First-principles data

Si vacancy near the interface of HfO2/SiO2 on Si0.5Ge0.5(001) strained in-plane to Si, 7.4 Å into the Si0.5Ge0.5 from interface 1, the upper (001) face of Si0.5Ge0.5 against SiO2, at a site bonded to 4 Si by hybrid DFT (HSE06) (remark: one site in one model; one charge is only metastable; the defect moves or rebonds away from this site; a nearby site is lower; a lower state of another sort isn't counted; its rebonding leaves an atom further out short of a bond; not converged with the cell's size; this method missed its lab check) -> thermodynamic charge transition level ε(+1/0) referenced to the Si0.5Ge0.5 valence band maximum 1.03 eV, trap level (+1/0) below EC of Si0.5Ge0.5 -0.30 eV, trap energy ET − EV for the +1/0 transition, with respect to the a-SiO2 valence band 5.55 eV, trap level (+1/0) below EC of a-SiO2 1.93 eV, trap energy ET − EV for the +1/0 transition, with respect to the a-HfO2 valence band 4.76 eV, trap level (+1/0) below EC of a-HfO2 0.79 eV